First-principles data

compound  symmetry  case  functional  result
CoCu4Ni3  P4mm  neutral point defect Vac_Co, 32-atom cell  PBEsol+DMFT  largest local d moment surviving at long times in the paramagnet 1.325 μB; largest instantaneous d-electron local moment 1.739 μB
Cs5CuSb2  R-3m  -  hybrid DFT (HSE06)  computed direct gap Eg,dir 1.872 eV
Ba3Sc2O7  I4/mmm  -  DFT (LDA)  density of states within about 0.4 eV of the Fermi energy 0.950 states/eV per atom
NbO6Sr2Ta  Fm-3m  -  mBEEF  ΔEf -3.07 eV per atom